DFT results

[r2SCAN] Mg-Pd-Sn compound Mg2Pd4Sn3 (C2/m), (110) slab, d_slab = 7.8 Å: surface energy γ = 1.0 J/m^2
[r2SCAN+SOC] barium thorium antimonide BaThSb2 (R-3m), (11-20) slab, d_slab = 6.9 Å (remark: doubtful: it includes the strain energy of another functional's geometry): surface energy γ = 0.9 J/m^2
[r2SCAN+D3(BJ)] Ga5N2P3 (Imm2), (100) surface, 5.4 Å film: surface energy γ = 1.1 J/m^2
[PBEsol] In4AlAs3Sb2 (Cm), (010) slab, d_slab = 6.5 Å: surface energy γ = 0.5 J/m^2
[SevenNet-0 (machine-learned potential)] Sr-Ca-Ag compound SrCaAg (I4mm), (100) slab, d_slab = 3.8 Å: surface energy γ = 0.4 J/m^2
[TPSS] lanthanum scandium oxide LaScO3 (P-6m2), (11-20) slab, d_slab = 17.8 Å (remark: doubtful: it includes the strain energy of another functional's geometry): surface energy γ = 1.7 J/m^2
[r2SCAN+SOC] Ti-Ta-W-Al compound TiTaWAl (P4mm), (110) slab, d_slab = 6.9 Å: surface energy γ = 2.5 J/m^2
[PET-OMat-S (machine-learned potential)] Fe-Co-Ni compound Fe3CoNi6 (P21/m), (010) slab, d_slab = 6.0 Å: surface energy γ = 2.1 J/m^2